According to r2SCAN, Cd₃ZnSe₄ (I4̄2m, No. 121) has a cell volume per atom of 27 A^3/atom.
According to rMS-RPBEl, Al5Sb3Te3 (Pmm2) has an electron band mass of 0.22 m_e.
At the PBEsol level, In₃GaAs₃Sb (R3m, No. 160) shows a heat of formation of -0.2 eV/atom.
At the vdW-DF level, La₂LuSnN (P4/mmm, No. 123) shows a DOS near EF (about ±0.2 eV) of 0.852 states/eV per atom.
At the r2SCAN level, cesium hexafluoroaurate(V) (CsAuF₆) (R3̄m, No. 166) (-0.5% equibiaxial strain in (0001)) shows a frequency of the lowest Γ-point optical mode (negative values denote imaginary frequencies) of -43.66 1/cm.
At the PBEsol+D3(BJ) level, InGa₃P₃Sb (P3m1, No. 156) shows a cell volume per atom of 23 A^3/atom.
At the SCAN level, Ga₃Al₂P₂Sb₃ (R3m, No. 160) (+0.5% equibiaxial strain in (0001)) shows a computed Eg of 0.5 eV.
According to HSE03+SOC, AgCuZnSiS4 (I-4) has a cell volume per atom of 20 A^3/atom.
At the PBEsol level, Al2GaB2P5 (Cm) shows an isotropic aggregate VP of 8.082 km/s, a S-wave velocity of the polycrystalline material of 4.780 km/s and a Debye temperature from elastic wave velocities of 620.5 K.
According to PBEsol+SOC, Co8Al3C (P422) (on the lattice of W8Al3C) has a magnetization M of 0.9 μB/atom.
According to CHGNet 0.3.0 (machine-learned potential), VGaO₃ (R3̄, No. 148) (remark: doubtful: the cell is unstable against strain in DFT) has an elastic stiffness coefficient c44 of 37.15 GPa, a Poisson's ratio νH in the Hill approximation of 0.383, an isotropic aggregate VP of 6.336 km/s, a S-wave velocity of the polycrystalline material of 2.761 km/s and a Debye temperature from elastic wave velocities of 425.3 K.
According to PBEsol, NiB4 (R-3m) has a DOS near EF (about ±0.2 eV) of 0.176 states/eV per atom, a shear modulus (VRH average) of 164.0 GPa, an E_VRH of 407.2 GPa, an elastic stiffness coefficient c11 of 401.9 GPa, an elastic stiffness coefficient c12 of 137.6 GPa and an elastic stiffness coefficient c13 of 189.4 GPa.
At the optB86b-vdW level, Sr₂Ag₂PAs (P6̄m2, No. 187) (under 4 GPa pressure) (remark: without LO-TO splitting) shows a highest-frequency Γ mode without LO–TO splitting of 246 1/cm.
At the HSE06 level, Pb₇SnTe₈ (P4/mmm, No. 123) shows a computed direct band gap of 0.794 eV.
According to HSE06, CuAlGaO₄ (Imma, No. 74) has a cell volume per atom of 10 A^3/atom.
According to r2SCAN, Sn2SiGe2 (R3m) (at 4 GPa) has a cell volume per atom of 25 A^3/atom.